{"formula": "adsorbate-free Cu(111)", "case": "Cl atom (in C3H7Cl2Si; bonded to Si) of reacted Si(nPr)Cl3 (split into C3H7Cl2Si (on Cu) and Cl (on Cu)), adsorbed at an areal density of 1.14/nm²", "xc": "RPBE ΔSCF on r2SCAN+rVV10 geometries", "remark": "its lab check passed, but had no case like this; other products may be lower", "core-level Cl 2p3/2 binding energy (from the Fermi level, calibrated to one measured line) [eV]": 198.95}